{"formula": "ordered In0.4Sc0.6N", "sg": "R-3m, No. 166", "xc": "PET-OMAD-S (machine-learned potential)", "K0 [GPa]": 191}